{"formula": "Hg2Zn2STe3", "sg": "Pm", "case": "at 4 GPa", "xc": "r²SCAN", "first-shell S bond distance (max.) [Å]": 2.510, "volume change [%]": -7.221}
{"formula": "CsSiS₃", "sg": "P-1", "case": "ε_[100] = -0.75%, uniaxial", "xc": "r²SCAN", "first-shell S bond distance (max.) [Å]": 2.385, "average Poisson strain [%]": 0.275}
{"formula": "BiInSb₂S₆", "sg": "Cm", "case": "under an applied pressure of 8 GPa", "xc": "r²SCAN+D3(BJ)", "first-shell S bond distance (max.) [Å]": 2.972, "volume change [%]": -13.41}
{"formula": "Hf₂GeS₄Se₂", "sg": "Cm", "xc": "r²SCAN+D3(BJ)", "remark": "doubtful: two programs disagree under rVV10", "first-shell S bond distance (max.) [Å]": 2.556}
{"formula": "SiS", "sg": "Cmc2₁", "case": "(010)-plane biaxial strain: +2%", "xc": "rVV10", "first-shell S bond distance (max.) [Å]": 2.194, "εzz (z normal to the (010) plane) [%]": -2.053}
{"formula": "Zn6SeSTe4", "sg": "I222", "case": "-2.4% biaxial strain in the (010) plane", "xc": "HSE", "first-shell S bond distance (max.) [Å]": 2.435, "εzz (z normal to the (010) plane) [%]": 1.974}
{"formula": "Si₂S₃O", "sg": "C2", "case": "(010)-plane biaxial strain: +2%", "xc": "HSE", "first-shell S bond distance (max.) [Å]": 2.145, "εzz (z normal to the (010) plane) [%]": -0.805}
{"formula": "TiTeSe₂S₂", "sg": "P-1", "case": "(100)-plane biaxial strain: +3.6%", "xc": "r²SCAN+D3(BJ)", "first-shell S bond distance (max.) [Å]": 2.657, "εzz (z normal to the (100) plane) [%]": -1.381}
{"formula": "Ac₄Se₃STe₂", "sg": "Cm", "case": "ε_[010] = +1%, uniaxial", "xc": "GGA-PBEsol", "first-shell S bond distance (max.) [Å]": 3.004, "average Poisson strain [%]": -0.401}
{"formula": "Ga₂S₂Te", "sg": "Cc", "case": "ε_[100] = +3%, uniaxial", "xc": "HSE", "first-shell S bond distance (max.) [Å]": 2.380, "average Poisson strain [%]": -0.478}
{"formula": "S", "sg": "Cmme", "xc": "HSE06+D3", "first-shell S bond distance (max.) [Å]": 1.861}
{"formula": "Bi₂O₂S", "sg": "Pnnm", "case": "under an applied pressure of 12 GPa", "xc": "r²SCAN", "first-shell S bond distance (max.) [Å]": 3.728, "volume change [%]": -11.43}
{"formula": "In₂TeS₄", "sg": "C2/m", "case": "(001)-plane biaxial strain: -0.75%", "xc": "HSE06+D3", "first-shell S bond distance (max.) [Å]": 2.560}
{"formula": "CaS₃", "sg": "Aea2", "case": "(001)-plane biaxial strain: -2.25%", "xc": "r²SCAN", "first-shell S bond distance (max.) [Å]": 2.072, "εzz (z normal to the (001) plane) [%]": 2.591}
{"formula": "Mg2OS", "sg": "Pmmn", "case": "at 2 GPa", "xc": "r²SCAN", "first-shell S bond distance (max.) [Å]": 2.778, "volume change [%]": -1.897}
{"formula": "As4S3O", "sg": "P1", "case": "-3% biaxial strain in the (001) plane", "xc": "r²SCAN+D3(BJ)", "first-shell S bond distance (max.) [Å]": 2.296, "εzz (z normal to the (001) plane) [%]": 2.285}
{"formula": "Cu₂Sc₂STe₃", "sg": "C2", "case": "(100)-plane biaxial strain: +0.5%", "xc": "r²SCAN", "first-shell S bond distance (max.) [Å]": 2.437, "εzz (z normal to the (100) plane) [%]": -0.404}
{"formula": "MgV₂S₆", "sg": "C2/m", "case": "(001)-plane biaxial strain: -3%", "xc": "r²SCAN", "first-shell S bond distance (max.) [Å]": 2.750, "εzz (z normal to the (001) plane) [%]": 2.634}
{"formula": "NbAsS", "sg": "Immm", "case": "ε_[001] = +1.5%, uniaxial", "xc": "GGA-PBEsol", "first-shell S bond distance (max.) [Å]": 2.641, "average Poisson strain [%]": -0.498}
{"formula": "HfZrS₄", "sg": "C2/m", "case": "ε_[010] = -4.5%, uniaxial", "xc": "r²SCAN+D3(BJ)", "first-shell S bond distance (max.) [Å]": 2.574, "average Poisson strain [%]": 0.877}
{"formula": "Rb₂CsKAg₄S₄", "sg": "C2/m", "case": "(100)-plane biaxial strain: +1%", "xc": "HSE", "first-shell S bond distance (max.) [Å]": 2.593, "εzz (z normal to the (100) plane) [%]": -0.658}
{"formula": "In₂AlGaS₄", "sg": "Cm", "case": "(010)-plane biaxial strain: +1%", "xc": "r²SCAN", "first-shell S bond distance (max.) [Å]": 2.312, "εzz (z normal to the (010) plane) [%]": -0.362}
{"formula": "InSbS3", "sg": "Cmc21", "case": "-1.2% uniaxial strain along [010]", "xc": "r²SCAN+D3(BJ)", "first-shell S bond distance (max.) [Å]": 2.987, "average Poisson strain [%]": 0.118}
{"formula": "Cu₄Zr₂Se₃S₃", "sg": "Cm", "case": "(001)-plane biaxial strain: -4.5%", "xc": "r²SCAN", "first-shell S bond distance (max.) [Å]": 2.793, "εzz (z normal to the (001) plane) [%]": 3.832}
{"formula": "marcasite FeS2", "sg": "Pnnm", "case": "at 2 GPa", "xc": "r²SCAN", "first-shell S bond distance (max.) [Å]": 2.238, "volume change [%]": -1.235}
{"formula": "ottemannite (Sn2S3)", "sg": "Pnma", "case": "+1% uniaxial strain along [010]", "xc": "HSE", "first-shell S bond distance (max.) [Å]": 2.686, "average Poisson strain [%]": -0.540}
{"formula": "NaLi3Be2S4", "sg": "Cm", "case": "at 2 GPa", "xc": "HSE", "first-shell S bond distance (max.) [Å]": 2.134, "volume change [%]": -4.013}
{"formula": "HgZnSTe", "sg": "I2₁2₁2₁", "case": "ε_[001] = +0.75%, uniaxial", "xc": "r²SCAN", "first-shell S bond distance (max.) [Å]": 2.616, "average Poisson strain [%]": -0.302}
{"formula": "SiSSe", "sg": "C2/m", "case": "(001)-plane biaxial strain: -3%", "xc": "HSE06+D3", "first-shell S bond distance (max.) [Å]": 2.120, "εzz (z normal to the (001) plane) [%]": 0.651}
{"formula": "enargite Cu₃AsS₄", "case": "(100)-plane biaxial strain: +1%", "xc": "r²SCAN", "first-shell S bond distance (max.) [Å]": 2.308, "εzz (z normal to the (100) plane) [%]": -0.781}
{"formula": "Ge4S2SeTe", "sg": "Cm", "case": "at 1.5 GPa", "xc": "GGA-PBEsol", "first-shell S bond distance (max.) [Å]": 2.566, "volume change [%]": -2.927}
{"formula": "PbS", "sg": "P2₁/m", "case": "under an applied pressure of 3 GPa", "xc": "r²SCAN", "first-shell S bond distance (max.) [Å]": 3.154, "volume change [%]": -9.694}